r2SCAN+D3(BJ) predicts that the (001) surface of CaTiF6 [Fm-3m] (4.1 Å film) has a calculated band gap of 5.10 eV. LDA predicts that a (101)-oriented tetragonal Ta4NiP surface [P4/mcc] (5.7 Å film) (remark: doubtful: it includes the strain energy of another functional's geometry) has a surface energy of 3.13 J/m2. LDA gives a 2D sheet of monoclinic ZrSeTe [C2/m] (2 layers) a calculated band gap of 0.00 eV. r²SCAN predicts that a neutral H interstitial in ScAgGa [P31m] (27-atom cell, from the pure elements) has a formation energy of -0.09 eV. WC gives SrCaRuH6 [F-43m] a volume of 11.0 Å³/atom. GGA-PBEsol gives tetragonal CaZrIr2 [P4/mmm] a density of states within about 0.4 eV of the Fermi level of 0.362 states/eV per atom. HISS gives orthorhombic Mo5RuIrAl [Pmm2] a density of states within about 0.4 eV of the Fermi level of 0.388 states/eV per atom. HSE predicts that a (110) film of Ba2AuSb (about 12 Å thick (on the ordered crystal's own axes), with P for the outermost Sb) has an electron affinity of 2.13 eV. r²SCAN gives the Cd_Si defect (site 1 of 8) in 24R-SiC (4.17% Cd) a lattice constant a of 3.098 Å, a lattice constant c of 60.91 Å, a mean distance from the doped site to its 4 nearest neighbours of 2.181 Å and a change in volume per atom of 2.100 %. MVS gives the neutral V_Ga defect in tetragonal Ca2InGaN2 [P4mm] (24-atom cell) a density of states within about 0.4 eV of the Fermi level of 0.294 states/eV per atom. HSE06+D3 gives trigonal Ca2SCl2 [P-3m1] a volume of 26.2 Å³/atom. WC gives the (10-10) surface of Pt7Au2 [P-31m] (8.4 Å film) (remark: doubtful: it includes the strain energy of another functional's geometry) a surface energy of 1.95 J/m2.